Calculated properties

HSE06 run on AuNi4Lu (F-43m, cubic) finished: DOS within ~0.2 eV of E_F = 0.455 states/eV per atom